Computed values

With r²SCAN+rVV10//rev-vdW-DF2, we obtain for the reaction Ru(CH3)(Cp)* → Ru(CH3)* + (Cp)* on Ru(0001) (remark: this method puts whole depositions too far uphill) a Δ_rE for separately adsorbed species of -0.43 eV.
Calculations on the reaction TiHNCl* → TiNCl* + H* on N/Ti-terminated TiN(100) with rev-vdW-DF2 (remark: this method puts whole depositions too far uphill) yield a Δ_rE for separately adsorbed species of 1.26 eV.
Calculations on MoOCl3(a) + AlH3(a) → AlH3Cl(a) + MoOCl2(a) on a Mo(110) surface with optB88-vdW//rev-vdW-DF2 (remark: this method puts whole depositions too far uphill; a bond is so stretched that an adsorbate may be little more than its pieces) yield a Δ_rE for separately adsorbed species of 0.11 eV.
With optB88-vdW//r²SCAN+rVV10, we obtain for the reaction [C2H3O2]* + Hf(NMe2)4 → NMe2* + [C2H3O2]Hf(NMe2)3* (Hf(NMe2)4 = tetrakis(dimethylamido)hafnium) at a full inhibitor layer of acetic acid (bound by AcOH + OH* → C2H3O2* + H2O; 5.7 per nm²) on wurtzite CoO(0001) with 5.7 bridging OH per nm² (a model of cobalt's native oxide) (1.40 nm² cell) (remark: not checked against measurements; this method nearly closes the oxide's gap) a ΔE_r for forming the adsorbed products from the non-interacting reactants of -0.14 eV.
Calculations on the reaction O-H* + (O)2Zr(NMe2)2* → (O)3Zr(NMe2)* + HNMe2 (later ligand exchange; following O-H* + Zr(NMe2)4 → O-Zr(NMe2)3* + HNMe2 and then O-H* + O-Zr(NMe2)3* → (O)2Zr(NMe2)2* + HNMe2; the grafted Zr is bonded to two O of the surface) on amorphous SiO2 with 4.1 OH per nm² (1.45 nm² cell) with rev-vdW-DF2//r²SCAN+rVV10 (remark: not checked against measurements; may be largely strain; one patch of a glass that a learned potential made) yield an energy of reaction to the separated products of 0.23 eV, a reaction energy, final state = products on the surface before desorption of -0.73 eV and an E_des (product) of 0.96 eV.
With rev-vdW-DF2, we obtain for the surface reaction SiFN(CH3)2_ads → N(CH3)2_ads + SiF_ads on NiSi2(111), Si termination (remark: not checked against measurements) a Δ_rE for separately adsorbed species of 0.37 eV.
Calculations on the O-transfer step from adsorbed HCHO to the Co(0001) surface, HCHO* → CH2* + O* with r²SCAN+rVV10//rev-vdW-DF2 (remark: not checked against measurements) yield a Δ_rE for separately adsorbed species of -0.55 eV.
With RPBE//rev-vdW-DF2, we obtain for the reaction AlCl3* → AlCl2* + Cl* on W(110) (remark: this method puts whole depositions too far uphill; a pose with a barely broken bond is lower) a Δ_rE for separately adsorbed species of -0.01 eV.
With RPBE//rev-vdW-DF2, we obtain for CH3NH2_ads → CH2NH2_ads + H_ads on aluminum-terminated Al3Ta(110) (remark: not checked against measurements) a Δ_rE for separately adsorbed species of 0.52 eV.
With r²SCAN+rVV10//rev-vdW-DF2, we obtain for the H-transfer step from adsorbed CH2CH2CHC to the Rh(211) surface, CH2CH2CHC* → CHCH2CHC* + H* (remark: not checked against measurements; the slab's lower magnetic state isn't used) a Δ_rE for separately adsorbed species of -0.15 eV.
With r²SCAN+rVV10//rev-vdW-DF2, we obtain for the reaction TiI* → Ti* + I* on Si/Ti-terminated C54-TiSi2(131) (axes a < b < c) (remark: this method puts whole depositions too far uphill) a Δ_rE for separately adsorbed species of 0.78 eV.
Calculations on the surface reaction SiFCH3* → SiCH3* + F* on the Si-terminated PtSi(011) surface (axes b < a < c) with rev-vdW-DF2 (remark: not checked against measurements) yield a Δ_rE for separately adsorbed species of -0.48 eV.